First-principles data

formula & space group & theory & remark & E$_{f}$ [eV per atom] \\
\hline
Mn2Si3Ge & Amm2 & MS0 & doubtful: it includes the strain energy of another functional's geometry & -0.03 \\
Cl$_{2}$CrO$_{2}$Tl & Pmm2 & r²SCAN+rVV10 & - & -1.40 \\
CsIn$_{3}$K & I4/mmm & LDA & doubtful: it includes the strain energy of another functional's geometry & -0.19 \\
ullmannite-type BiIrTe & - & r2SCAN & - & -0.28 \\